First-principles data

According to transition-state theory on optB88-vdW//r²SCAN+rVV10, the reaction HfCl4 → HfCl3* + Cl* at a full inhibitor layer of trimethylamine (bound by NMe3 → C3H8N* + ½ H2; 3.4 per nm²), less one molecule per cell, on clean W(110) (at a gas pressure of 10 Pa, in a 1.48 nm² simulation cell) (remark: not checked against measurements; the inhibitors move aside, over an unknown barrier; with estimated vibrations) has a log10 of the reverse rate constant in s⁻¹ at 250 °C of 12.8 and a log10 of the one-way (forward) rate per site in s⁻¹ at 250 °C, with no reverse reaction of 4.1. At the transition-state theory on r²SCAN+rVV10 level, the reaction iPrOH → C3H7O* + H* (by C-H scission, on the surface's metal atoms; iPrOH = isopropanol) on bare TiN(100) surface (at a gas pressure of 10 Pa, in a 1.16 nm² simulation cell) (remark: this method missed its lab check on sticking probabilities; with estimated vibrations) shows a log10 of the reverse rate constant in s⁻¹ at 250 °C of 1.3 and a log10 of the reaction probability per surface collision at 250 °C of -11.8. At the transition-state theory on r²SCAN+rVV10 level, the reaction O-H* + Ru(acac)3 → O-Ru(acac)2* + Hacac (Ru(acac)3 = tris(acetylacetonato)ruthenium) at a full inhibitor layer of bis(dimethylamino)dimethylsilane (bound by SiMe2(NMe2)2 + H* → SiC4H12N* + C2H7N; 2.1 per nm²) on a-SiO2 slab with 4.1 surface OH per nm² (at a gas pressure of 10 Pa, in a 1.45 nm² simulation cell) (remark: not checked against measurements; one patch of a glass that a learned potential made; the slab has a lower form; with estimated vibrations) shows a log10 of the reverse rate constant in s⁻¹ at 250 °C of 7.2 and a log10 of the reaction probability per surface collision at 250 °C of -31.4. At the transition-state theory on r²SCAN+rVV10 level, the reaction CH3O3S* → CH3O2S* + O* at a full inhibitor layer of methanesulfonic acid (bound by MeSO3H → CH3SO3* + ½ H2; 5.4 per nm²) on clean Cu(111) (1.48 nm² supercell) (remark: this method missed its lab check on layers' densities and losses; other bonds change too; the products may lie far above their lowest places) shows a log10 of the reverse rate constant in s⁻¹ at 250 °C of 4.4. According to transition-state theory on r²SCAN+rVV10, the reaction Ru(tmm)(CO)3 → Ru(tmm)(CO)2* + CO* (Ru(tmm)(CO)3 = tricarbonyl(trimethylenemethane)ruthenium) at a full inhibitor layer of trichloro(propyl)silane (bound by Si(nPr)Cl3 → SiC3H7Cl* + 2 Cl*; 1.3 per nm²) on clean Ru(0001) (at a gas pressure of 10 Pa, in a 1.57 nm² simulation cell) (remark: not checked against measurements; a higher saddle may lie on the way; the inhibitors move aside, over an unknown barrier; with estimated vibrations) has a log10 of the reverse rate constant in s⁻¹ at 250 °C of 10.3 and a log10 of the reaction probability per surface collision at 250 °C of 0.0. At the transition-state theory on rev-vdW-DF2//r²SCAN+rVV10 level, the reaction Si(nPr)(OMe)3 → SiC5H13O2* + CH2O* + H* (in which further bonds part too; Si(nPr)(OMe)3 = trimethoxy(propyl)silane) on bare Mo(110) (1.12 nm² cell, gas at 10 Pa) (remark: this method missed its lab check on sticking probabilities; other bonds change too; with estimated vibrations) shows a log10 of the reverse rate constant in s⁻¹ at 250 °C of -3.5. According to transition-state theory on ωB97M-V//r²SCAN+rVV10, the reaction HfCl4 → HfCl3* + Cl* on amorphous Al2O3 bearing 7.2 fluorine atoms per square nanometer (at a gas pressure of 10 Pa, in a 1.11 nm² simulation cell) (remark: r2SCAN+rVV10 missed its lab check on sticking probabilities; an unconfirmed saddle; one patch of a glass that a learned potential made; the slab has a lower form; with estimated vibrations) has a log10 of the reverse rate constant in s⁻¹ at 250 °C of 8.4. At the transition-state theory on rev-vdW-DF2//r²SCAN+rVV10 level, the reaction Hf(NMe2)4 → HfC8H24N4(H)* (in which the surface's O-H bond parts, with what it took from the surface in brackets; Hf(NMe2)4 = tetrakis(dimethylamido)hafnium) at a full inhibitor layer of ethanethiol (bound by EtSH + OH* → C2H5S* + H2O; 3.3 per nm²) on a-HfO2 slab with 6.7 surface OH per nm² (at a gas pressure of 10 Pa, in a 1.19 nm² simulation cell) (remark: not checked against measurements; an unconfirmed saddle; one patch of a glass that a learned potential made; with estimated vibrations) shows a log10 of the reverse rate constant in s⁻¹ at 250 °C of 9.5 and a log10 of the one-way (forward) rate per site in s⁻¹ at 250 °C, with no reverse reaction of -1.1. At the transition-state theory on rev-vdW-DF2//r²SCAN+rVV10 level, the reaction NMe3 → C3H9N* (in which the surface's N-Si bond parts; NMe3 = trimethylamine) on amorphous Si3N4 film surface with NH2 and NH site densities of 4.3 and 4.3 nm⁻², respectively (at a gas pressure of 10 Pa, in a 1.16 nm² simulation cell) (remark: this method missed its lab check on sticking probabilities; its edge-sharing tetrahedra may be unusually reactive; one patch of a glass that a learned potential made; other bonds change too; the slab has a lower form) shows a log10 of the reverse rate constant in s⁻¹ at 250 °C of 2.2. According to transition-state theory on optB88-vdW//r²SCAN+rVV10, the reaction [C2H5O]* + HfCl4 → Cl* + [C2H5O]HfCl3 at a full inhibitor layer of ethanol (bound by EtOH + OH* → C2H5O* + H2O; 5.6 per nm²), less one molecule per cell, on model native oxide of Cu: Cu2O(100), bridging OH coverage 5.6 per nm² (at a gas pressure of 10 Pa, in a 1.43 nm² simulation cell) (remark: not checked against measurements; from a constrained structure, not a true saddle; in the adsorbed product the ligand only bridges to the surface; other bonds change too; with estimated vibrations) has a log10 of the reverse rate constant in s⁻¹ at 250 °C of 7.3.